Calculated properties

PET-MAD-S 1.6 (machine-learned potential) gives HfZr3O8 in I-42m a mixing energy relative to HfO2 and ZrO2 in the P42/nmc structure of -0.759 meV/atom.